Relaxed structures from a DFT study of Ga on As's site at the Ga core of the perfect 60° dislocation in GaAs (F-43m)

They can include metastable forms and reference structures, such as a clean host or a free molecule. Learned potentials proposed many of the starting structures, and made any amorphous part.

The defect in the dipole's cell (As287Ga289, charge -1, net moment 1 μB), relaxed in r2SCAN:
576
Lattice="18.9511 -19.7375 -0.8986 22.6495 19.7375 0.508 0 0 16.0337" pbc="T T T"
As 24.825 -0.433 -0.232
As 23.002 -3.709 0.006
Ga 18.332 -2.878 -0.005
Ga 25.307 -2.875 0.006
Ga 23.175 -6.173 0.135
As 16.097 -3.753 0.085
As 20.652 -16.861 0.216
Ga 23.028 -16.027 0.21
As 23.19 -13.56 0.237
Ga 25.553 -12.766 0.249
As 25.602 -10.276 0.226
Ga 20.925 -9.452 0.222
As 20.869 -6.992 0.161
As 27.951 -6.921 0.194
Ga 16.266 -6.193 0.223
Ga 30.29 -5.967 0.245
As 30.306 -3.422 0.189
Ga 16.129 -16.031 0.279
As 16.279 -13.577 0.335
Ga 18.582 -12.74 0.27
As 18.622 -10.284 0.269
Ga 27.947 -9.436 0.26
Ga 14.069 -9.48 0.391
As 14.011 -7.058 0.392
Ga 11.645 -3.018 0.417
Ga 32.926 -2.704 0.436
As 11.14 -0.643 0.384
As 11.785 -10.289 0.518
Ga 9.475 -6.371 0.625
As 7.163 -7.052 0.729
As 9.473 -3.989 0.747
As 40.444 -0.433 0.673
Ga 35.922 0.455 0.702
As 33.516 -0.278 0.803
Ga 5.174 -2.858 0.88
As 36.47 2.878 0.855
Ga 32.141 3.966 1.021
Ga 34.445 7.042 0.971
As 5.714 -0.441 1.077
Ga 8.137 0.331 1.069
Ga 1.205 0.439 1.056
As 8.825 2.745 1.138
As 32.132 6.356 1.07
As 29.908 3.098 1.155
As 11.317 6.009 1.244
Ga 27.565 7.071 1.246
Ga 29.815 10.278 1.17
Ga 11.359 3.458 1.262
Ga 13.653 6.94 1.318
As 13.657 9.461 1.259
As 27.524 9.492 1.261
Ga 16 10.314 1.328
As 16.047 12.811 1.298
Ga 25.332 13.588 1.343
Ga 25.449 3.74 1.415
As 18.406 6.158 1.4
As 25.315 6.186 1.355
Ga 20.712 6.989 1.4
As 20.669 9.449 1.371
Ga 22.973 10.285 1.351
As 23.029 12.741 1.379
Ga 18.417 13.592 1.386
As 18.655 16.05 1.448
As 25.51 16.04 1.424
As 14.445 -0.541 1.541
As 16.253 2.84 1.457
As 23.212 2.86 1.503
Ga 18.555 3.692 1.486
Ga 21.01 16.864 1.48
As 21.362 -0.439 1.745
Ga 16.673 0.391 1.664
Ga 23.621 0.42 1.728
As 28.276 -0.361 1.774
As 19.513 -3.715 2.022
Ga 21.787 -2.881 1.981
As 26.57 -3.659 2.062
Ga 14.931 -2.926 2.071
Ga 28.915 -2.792 2.1
Ga 30.28 0.892 2.094
Ga 19.54 -16.024 2.228
Ga 22.039 -12.735 2.242
As 22.09 -10.27 2.228
Ga 24.419 -9.454 2.22
As 17.418 -7.012 2.228
As 24.381 -6.979 2.155
Ga 19.695 -6.17 2.157
Ga 26.709 -6.138 2.174
As 17.207 -16.883 2.268
As 19.711 -13.565 2.267
As 29.12 -10.31 2.283
Ga 17.483 -9.458 2.278
As 31.479 -6.867 2.282
Ga 15.184 -12.726 2.354
As 15.199 -10.292 2.38
Ga 12.87 -6.265 2.414
Ga 33.862 -6.082 2.418
As 12.75 -3.852 2.4
Ga 10.64 -9.523 2.545
As 34.019 -3.6 2.505
As 10.614 -7.124 2.602
Ga 36.464 -2.866 2.56
As 36.983 -0.428 2.696
Ga 39.359 0.418 2.683
Ga 6.076 -6.211 2.759
Ga 8.463 -3.096 2.794
Ga 32.586 0.768 2.822
As 6.163 -3.779 2.859
Ga 35.468 3.795 2.877
As 33.17 3.118 3.012
As 35.543 6.218 2.955
As 9.051 -0.728 3.096
As 2.282 -0.414 3.054
Ga 4.656 0.436 3.081
As 5.21 2.864 3.11
Ga 7.656 3.622 3.137
Ga 30.997 7.113 3.098
Ga 28.768 3.898 3.174
As 7.762 6.115 3.159
As 28.72 6.306 3.233
Ga 10.141 6.899 3.227
As 30.966 9.514 3.152
Ga 12.489 10.342 3.241
As 12.67 2.71 3.304
As 14.879 6.131 3.345
As 17.177 9.46 3.342
As 24.114 9.456 3.347
Ga 26.396 10.302 3.282
As 26.428 12.739 3.33
Ga 13.146 0.239 3.423
As 26.6 2.912 3.427
Ga 14.989 3.645 3.417
As 21.884 6.161 3.409
Ga 17.206 6.98 3.386
Ga 24.164 7.007 3.362
Ga 19.508 10.276 3.374
As 19.569 12.741 3.386
Ga 21.9 13.569 3.394
Ga 24.446 16.889 3.448
As 19.766 2.861 3.516
Ga 22.042 3.705 3.491
As 22.118 16.025 3.469
As 17.897 -0.443 3.716
Ga 20.158 0.413 3.708
Ga 27.046 0.493 3.723
As 24.821 -0.432 3.777
As 23 -3.709 4.018
Ga 18.33 -2.877 4.003
Ga 25.303 -2.873 4.02
Ga 23.175 -6.172 4.144
As 16.096 -3.752 4.093
As 20.65 -16.86 4.224
Ga 23.028 -16.026 4.218
As 23.191 -13.559 4.245
As 25.607 -10.273 4.234
Ga 20.925 -9.453 4.23
As 20.869 -6.992 4.169
As 27.957 -6.915 4.202
Ga 16.265 -6.193 4.232
As 30.334 -3.429 4.178
Ga 16.127 -16.037 4.285
As 16.277 -13.581 4.343
Ga 25.555 -12.764 4.257
Ga 18.58 -12.742 4.278
As 18.622 -10.286 4.277
Ga 27.954 -9.433 4.268
Ga 30.304 -5.981 4.259
Ga 14.069 -9.479 4.4
As 14.01 -7.057 4.401
Ga 11.646 -3.018 4.425
As 11.14 -0.643 4.392
As 11.785 -10.287 4.527
Ga 32.895 -2.736 4.501
Ga 9.476 -6.372 4.633
As 7.164 -7.055 4.739
As 40.435 -0.435 4.68
Ga 35.924 0.442 4.711
As 9.475 -3.989 4.755
As 33.512 -0.31 4.769
Ga 5.178 -2.858 4.89
As 36.466 2.869 4.859
Ga 32.135 3.984 5.045
Ga 34.446 7.045 4.981
As 5.717 -0.44 5.087
Ga 8.139 0.332 5.078
Ga 1.203 0.44 5.063
As 8.826 2.745 5.146
As 32.129 6.369 5.088
As 29.904 3.11 5.168
Ga 29.816 10.274 5.181
Ga 11.359 3.458 5.27
As 11.317 6.009 5.252
Ga 13.653 6.936 5.325
Ga 27.566 7.068 5.257
As 13.658 9.456 5.268
As 27.525 9.489 5.271
Ga 16.004 10.286 5.34
As 16.064 12.773 5.333
Ga 25.45 3.74 5.425
As 18.406 6.157 5.405
As 25.316 6.185 5.364
Ga 20.712 6.987 5.407
As 20.67 9.448 5.378
Ga 22.975 10.282 5.359
As 23.03 12.738 5.387
Ga 18.427 13.565 5.397
Ga 25.334 13.587 5.351
As 25.515 16.038 5.436
As 14.445 -0.542 5.55
As 16.253 2.839 5.465
As 23.212 2.861 5.512
Ga 18.555 3.691 5.493
As 18.631 16.029 5.467
Ga 21.005 16.863 5.478
Ga 16.673 0.39 5.672
Ga 23.619 0.421 5.737
As 21.361 -0.439 5.753
As 28.276 -0.36 5.78
As 19.508 -3.716 6.03
Ga 21.782 -2.882 5.989
As 26.597 -3.656 6.061
Ga 14.93 -2.927 6.08
Ga 28.951 -2.779 6.114
Ga 30.276 0.898 6.08
Ga 19.539 -16.025 6.237
As 22.091 -10.269 6.236
Ga 24.422 -9.453 6.228
As 17.416 -7.014 6.236
As 24.385 -6.977 6.163
Ga 19.693 -6.171 6.164
Ga 26.714 -6.136 6.182
As 17.204 -16.884 6.277
As 19.711 -13.565 6.275
Ga 22.04 -12.735 6.25
As 29.119 -10.313 6.292
Ga 17.481 -9.461 6.286
As 31.476 -6.881 6.298
Ga 15.182 -12.731 6.361
As 15.198 -10.296 6.388
Ga 12.869 -6.265 6.424
Ga 33.859 -6.119 6.438
As 12.749 -3.852 6.409
As 34.022 -3.635 6.51
Ga 10.639 -9.523 6.555
As 10.614 -7.125 6.611
Ga 36.461 -2.865 6.582
As 36.975 -0.431 6.708
Ga 39.357 0.417 6.695
Ga 6.077 -6.211 6.766
Ga 8.468 -3.097 6.802
Ga 32.576 0.725 6.814
As 6.168 -3.779 6.866
Ga 35.467 3.785 6.884
As 33.175 3.083 7.008
As 35.54 6.209 6.962
As 9.053 -0.729 7.104
As 2.277 -0.416 7.061
Ga 4.654 0.435 7.088
As 5.209 2.863 7.118
Ga 7.655 3.622 7.145
Ga 30.996 7.112 7.118
Ga 28.768 3.893 7.194
As 7.762 6.114 7.167
As 28.719 6.303 7.247
Ga 10.141 6.896 7.235
As 30.965 9.514 7.167
As 12.669 2.709 7.312
Ga 12.49 10.328 7.253
Ga 26.396 10.302 7.29
As 26.429 12.737 7.338
Ga 13.145 0.238 7.431
As 26.599 2.909 7.437
Ga 14.989 3.642 7.425
As 14.879 6.128 7.354
As 21.884 6.16 7.417
Ga 17.208 6.972 7.395
Ga 24.163 7.005 7.371
As 17.181 9.447 7.353
As 24.115 9.454 7.356
Ga 19.511 10.268 7.383
As 19.574 12.733 7.4
Ga 21.904 13.565 7.402
As 19.766 2.858 7.523
Ga 22.041 3.704 7.5
As 22.104 16.023 7.473
Ga 24.439 16.887 7.452
As 17.896 -0.444 7.724
Ga 20.157 0.411 7.716
Ga 27.048 0.492 7.735
As 24.822 -0.434 7.783
As 23.001 -3.71 8.019
Ga 18.329 -2.879 8.012
Ga 25.306 -2.874 8.017
Ga 23.173 -6.173 8.149
As 16.095 -3.754 8.102
As 20.648 -16.861 8.232
Ga 23.027 -16.027 8.226
As 25.605 -10.275 8.242
Ga 20.924 -9.454 8.237
As 20.867 -6.993 8.176
As 27.954 -6.92 8.211
Ga 16.265 -6.195 8.24
As 30.328 -3.438 8.196
Ga 16.125 -16.039 8.296
As 23.19 -13.56 8.253
Ga 25.554 -12.766 8.266
Ga 18.579 -12.743 8.287
As 18.621 -10.287 8.285
Ga 27.952 -9.438 8.279
Ga 30.301 -5.993 8.276
As 16.276 -13.584 8.351
Ga 14.067 -9.483 8.408
As 14.01 -7.06 8.409
Ga 11.646 -3.018 8.435
As 11.141 -0.643 8.403
As 11.784 -10.294 8.535
Ga 32.882 -2.753 8.505
Ga 9.475 -6.371 8.643
As 7.163 -7.051 8.748
As 40.431 -0.437 8.691
Ga 35.919 0.437 8.73
As 9.474 -3.989 8.765
As 33.504 -0.328 8.776
Ga 5.179 -2.858 8.894
As 36.464 2.865 8.868
Ga 32.145 3.947 9.049
Ga 34.444 7.037 8.989
As 5.716 -0.441 9.093
Ga 8.139 0.331 9.085
Ga 1.201 0.439 9.071
As 32.134 6.342 9.096
As 8.825 2.744 9.154
As 29.909 3.087 9.181
Ga 29.813 10.279 9.19
Ga 11.359 3.455 9.278
As 11.316 6.005 9.261
Ga 13.653 6.929 9.334
Ga 27.563 7.07 9.266
As 13.657 9.448 9.28
As 27.523 9.491 9.28
Ga 16.005 10.272 9.349
As 16.068 12.756 9.344
Ga 25.449 3.738 9.436
As 18.408 6.15 9.413
As 25.314 6.184 9.373
Ga 20.713 6.984 9.416
As 20.671 9.445 9.387
Ga 22.976 10.281 9.367
As 23.032 12.736 9.395
Ga 18.428 13.56 9.409
Ga 25.336 13.586 9.358
As 25.517 16.038 9.436
As 16.253 2.837 9.474
As 23.211 2.859 9.52
Ga 18.556 3.687 9.501
As 18.624 16.024 9.484
Ga 21.001 16.861 9.489
As 14.444 -0.543 9.559
Ga 16.672 0.389 9.681
Ga 23.62 0.419 9.747
As 21.362 -0.44 9.762
As 28.273 -0.365 9.789
As 19.512 -3.716 10.037
Ga 21.787 -2.882 9.996
As 26.572 -3.664 10.061
Ga 14.93 -2.928 10.088
Ga 28.913 -2.79 10.119
Ga 30.283 0.875 10.109
Ga 19.537 -16.026 10.245
As 22.088 -10.272 10.244
Ga 24.417 -9.457 10.236
As 17.417 -7.015 10.244
As 24.376 -6.982 10.169
Ga 19.694 -6.172 10.173
Ga 26.702 -6.144 10.188
As 17.204 -16.885 10.286
As 19.709 -13.567 10.283
Ga 22.038 -12.737 10.258
As 29.116 -10.317 10.302
Ga 17.481 -9.462 10.295
As 31.475 -6.887 10.31
Ga 15.181 -12.735 10.37
As 15.197 -10.298 10.396
Ga 12.869 -6.266 10.431
Ga 33.864 -6.125 10.443
As 12.75 -3.853 10.418
As 34.01 -3.643 10.509
Ga 10.639 -9.524 10.562
As 10.614 -7.126 10.619
Ga 36.462 -2.874 10.613
As 36.973 -0.434 10.724
Ga 39.354 0.415 10.708
Ga 6.074 -6.208 10.776
Ga 8.463 -3.096 10.811
As 6.162 -3.777 10.875
Ga 32.587 0.683 10.853
Ga 35.466 3.777 10.897
As 33.178 3.058 11.027
As 35.539 6.204 10.971
As 9.05 -0.729 11.113
As 2.279 -0.415 11.067
Ga 4.653 0.435 11.095
As 5.208 2.863 11.126
Ga 30.997 7.11 11.117
Ga 7.654 3.62 11.153
Ga 28.769 3.892 11.199
As 7.76 6.112 11.175
Ga 10.139 6.893 11.244
As 30.965 9.512 11.17
As 12.668 2.708 11.321
As 28.72 6.302 11.252
Ga 12.487 10.325 11.263
Ga 26.394 10.304 11.299
As 26.427 12.739 11.348
Ga 13.144 0.237 11.44
As 26.601 2.907 11.445
Ga 14.988 3.64 11.434
As 14.879 6.125 11.363
As 21.883 6.161 11.427
Ga 17.21 6.964 11.402
Ga 24.162 7.006 11.38
As 17.185 9.435 11.358
As 24.113 9.455 11.365
Ga 19.51 10.269 11.391
As 19.575 12.733 11.412
Ga 21.904 13.566 11.408
As 19.766 2.86 11.534
Ga 22.041 3.704 11.509
As 22.119 16.023 11.473
Ga 24.447 16.887 11.454
As 17.897 -0.444 11.733
Ga 20.158 0.412 11.725
Ga 27.05 0.488 11.749
As 24.823 -0.435 11.793
As 23.003 -3.71 12.029
Ga 18.332 -2.878 12.02
Ga 25.308 -2.875 12.032
As 16.097 -3.754 12.11
As 20.649 -16.863 12.24
Ga 23.025 -16.029 12.234
Ga 20.925 -9.454 12.246
As 20.868 -6.993 12.185
As 27.934 -6.932 12.216
Ga 16.266 -6.194 12.249
Ga 23.174 -6.173 12.16
As 30.263 -3.46 12.18
Ga 16.129 -16.037 12.306
As 23.188 -13.562 12.262
Ga 25.55 -12.77 12.274
Ga 18.581 -12.742 12.296
As 18.621 -10.286 12.294
As 25.598 -10.281 12.25
Ga 27.943 -9.446 12.286
Ga 30.272 -6.01 12.282
As 16.278 -13.581 12.36
Ga 14.068 -9.482 12.416
As 14.01 -7.059 12.418
Ga 11.645 -3.019 12.443
As 11.14 -0.644 12.41
As 11.785 -10.292 12.543
Ga 32.783 -2.882 12.52
Ga 9.474 -6.372 12.65
As 40.436 -0.436 12.701
As 7.163 -7.052 12.755
As 9.473 -3.989 12.773
As 33.538 -0.386 12.817
Ga 35.929 0.432 12.759
Ga 5.174 -2.858 12.905
As 36.47 2.866 12.88
Ga 34.445 7.039 12.996
As 5.713 -0.441 13.102
Ga 8.136 0.331 13.094
Ga 1.199 0.437 13.077
Ga 32.14 3.961 13.052
As 32.132 6.352 13.096
As 8.824 2.743 13.163
As 29.908 3.093 13.185
Ga 29.814 10.278 13.195
Ga 11.358 3.455 13.286
As 11.315 6.004 13.269
Ga 13.651 6.931 13.343
Ga 27.564 7.07 13.272
As 13.655 9.449 13.29
As 27.523 9.491 13.287
Ga 16.006 10.269 13.348
As 16.07 12.743 13.345
Ga 25.449 3.739 13.442
As 18.405 6.157 13.427
As 25.315 6.185 13.38
Ga 20.711 6.988 13.426
As 20.669 9.448 13.398
Ga 22.973 10.284 13.376
As 23.029 12.74 13.406
Ga 18.425 13.58 13.415
Ga 25.332 13.589 13.368
As 25.51 16.04 13.448
As 16.252 2.839 13.483
As 23.212 2.859 13.528
Ga 18.555 3.691 13.513
As 18.653 16.039 13.505
Ga 21.008 16.858 13.483
As 14.444 -0.542 13.567
Ga 16.673 0.39 13.689
As 21.362 -0.44 13.771
As 28.282 -0.368 13.799
Ga 23.621 0.419 13.755
As 19.513 -3.716 14.046
Ga 21.787 -2.882 14.005
As 26.581 -3.66 14.077
Ga 14.931 -2.927 14.096
Ga 30.292 0.88 14.109
Ga 24.419 -9.455 14.245
As 24.379 -6.98 14.18
Ga 19.695 -6.171 14.182
Ga 26.705 -6.14 14.202
Ga 28.931 -2.796 14.159
As 17.215 -16.873 14.296
Ga 19.545 -16.02 14.254
As 19.713 -13.562 14.292
Ga 22.04 -12.734 14.267
As 22.09 -10.269 14.253
As 29.107 -10.326 14.309
Ga 17.482 -9.46 14.303
As 17.418 -7.013 14.253
As 31.455 -6.898 14.308
Ga 15.183 -12.729 14.378
As 15.199 -10.294 14.405
Ga 12.87 -6.265 14.44
Ga 33.816 -6.052 14.375
As 12.75 -3.852 14.426
Ga 34.052 -3.575 14.544
Ga 10.639 -9.523 14.57
As 10.614 -7.125 14.627
Ga 36.402 -2.844 14.601
As 37.02 -0.425 14.739
Ga 39.363 0.436 14.716
Ga 6.074 -6.209 14.783
Ga 8.463 -3.096 14.819
Ga 32.6 0.713 14.837
As 6.162 -3.778 14.884
Ga 35.469 3.789 14.901
As 33.179 3.082 15.021
As 35.542 6.213 14.979
As 9.05 -0.728 15.121
As 2.276 -0.416 15.076
Ga 4.65 0.434 15.105
As 5.206 2.861 15.135
Ga 30.997 7.112 15.123
Ga 7.652 3.618 15.162
Ga 28.768 3.895 15.203
As 7.756 6.108 15.184
As 30.965 9.514 15.177
As 12.669 2.71 15.329
As 28.72 6.304 15.259
Ga 10.134 6.89 15.253
Ga 12.471 10.326 15.269
Ga 26.394 10.304 15.307
Ga 13.145 0.239 15.449
Ga 14.988 3.644 15.443
As 14.879 6.13 15.372
As 21.883 6.162 15.435
Ga 17.206 6.979 15.417
Ga 24.163 7.007 15.388
As 17.177 9.456 15.375
As 24.113 9.456 15.373
Ga 19.507 10.278 15.4
As 19.569 12.741 15.419
As 26.427 12.74 15.356
Ga 21.898 13.572 15.419
As 19.766 2.86 15.542
As 26.6 2.909 15.452
Ga 22.041 3.705 15.516
As 22.105 16.029 15.488
Ga 24.436 16.887 15.469
As 17.897 -0.443 15.741
Ga 20.158 0.413 15.734
Ga 27.053 0.491 15.75
